Calculated properties

## wurtzite-type AlN with magnesium substituted on 16.7% and tantalum on 8.33% of the cation sites, (0001) thin film under -1% biaxial strain, one quasirandom Al36Mg8Ta4N48 supercell, monodomain state
LDA results
remark: the same calculation in r2SCAN+rVV10 missed its lab check
piezoelectric modulus d33,f of a laterally clamped film along the surface normal: 5.79 pm/V

## extra lanthanum atom in CH2-bridged organosilicate glass (SiCOH) with a CH2 bridge fraction of 0.25, q = 0, ensemble mean over amorphous models, lowest-energy site in each
DD-PBE0 on r2SCAN geometries results
remark: not checked against measurements; the glass is a bond-switching model
solution energy relative to a free lanthanum atom: -2.25 eV

## 2H-molybdenum disulphide, C substituting for S
DD-RSH-CAM results
emission linewidth at 300 K for electron capture by the 0 charge state: 0.19 eV

## SiH3F on the Si-terminated (111) surface of NiSi2
detailed balance with unit sticking on r2SCAN+rVV10//rev-vdW-DF2 results
remark: the same calculation in rev-vdW-DF2 missed its lab check on binding energies
log10 of the desorption rate constant in s⁻¹ at 200 °C: 12.6
log10 of the desorption rate constant in s⁻¹ at 300 °C: 12.9
log10 of the desorption rate constant in s⁻¹ at 400 °C: 13.1

## cassiterite (stannic oxide), Mn substituting for Sn
DD-RSH-CAM results
remark: this method missed its lab check on levels
zero-phonon energy for hole capture at a centre of charge -1: 2.39 eV
structural relaxation energy after a defect of charge -1 captures a hole: 0.99 eV
average vibrational quantum for hole capture by a center of charge -1: 62 meV
lower bound on the Huang–Rhys factor S for hole capture in charge state -1: 16.0
classical energy barrier for hole capture by multiphonon emission at charge -1: 0.49 eV
luminescence peak if a centre of charge -1 captures a hole radiatively: 1.40 eV

## clean (110) surface of tungsten, bis(cyclopentadienyl)dimethylhafnium adsorbed on a full inhibitor layer of butanal (bound by butanal → C4H7O* + ½ H2; 4.0 per nm²), less one molecule per cell,, 1.48 nm² slab cell, gas phase at 10 Pa
transition-state theory on r2SCAN+rVV10 results
remark: not checked against measurements; with estimated vibrations
common logarithm of the fraction of sites occupied by the intact molecule at equilibrium at 250 °C, disregarding reactions: -5.7

## GaAs(100)-(2×2), ending in As dimers with one H each, band of the bend of AsH bonded to As and two Ga (the lower in wavenumber of 2 such; 4 modes per cell), supercell cross-section 1.3 nm²
PBEsol results
remark: not checked against measurements; rough, from few k-points
in-plane IR intensity per cell (x + y): 1600 km/mol

## hydroxylated m-ZrO2(-111) surface (4.5 bridging OH/nm²), reaction O-H* + butanal → O-(butanal·H)*, simulation cell cross-section 1.33 nm²
rev-vdW-DF2//r2SCAN+rVV10 results
remark: r2SCAN+rVV10 missed its lab check on barriers
E_TS − E(separated reactants): -0.42 eV

## the reaction CH3CHC(O)CHCHCHC* → CH3CHC(O)CCHCHC* + H* on Ir(111)
harmonic transition-state theory on rev-vdW-DF2 results
remark: this method missed its lab check on barriers
log10 of the rate constant of the forward reaction in s⁻¹ at 200 °C: 6.4
log10 of the rate constant of the forward reaction in s⁻¹ at 300 °C: 7.6
log10 of the rate constant of the forward reaction in s⁻¹ at 400 °C: 8.5
log10 of the backward rate constant in site⁻¹ s⁻¹ at 300 °C and unit coverages: 8.1

## the reaction CH3C(O)CC(CH)O* + O* → CH2C(O)CC(CH)O* + OH* on Mo(110)
r2SCAN+rVV10//rev-vdW-DF2 results
remark: not checked against measurements
reaction energy at infinite separation of the adsorbed species: 1.10 eV

## α-gallium(III) oxide, Hf substituting for Ga, q = +1, n_def = 1 × 10²⁰ cm⁻³, no scattering by free carriers
PBEsol (partly with r2SCAN force constants) + T-matrix and Boltzmann transport results
remark: the same calculation in r2SCAN missed its lab check on dopants that give free carriers
average defect scattering rate of 1.5 THz phonons from mass contrast alone: 1.0 ns⁻¹
average defect scattering rate of 2 THz phonons from mass contrast alone: 5.1 ns⁻¹
average defect scattering rate of 3 THz phonons from mass contrast alone: 100 ns⁻¹
average defect scattering rate of 4 THz phonons from mass contrast alone: 50 ns⁻¹
average defect scattering rate of 6 THz phonons from mass contrast alone: 42 ns⁻¹
average defect scattering rate of 8 THz phonons from mass contrast alone: 34 ns⁻¹

## surface reaction H2O_ads → OH_ads + H_ads on NiAl(110), Al/Ni termination
optB88-vdW//rev-vdW-DF2 results
remark: the same calculation in rev-vdW-DF2 missed its lab check
intrinsic activation energy of the surface step, from the adsorbed reactant: 0.56 eV
TS energy vs. gas-phase reactant: 0.00 eV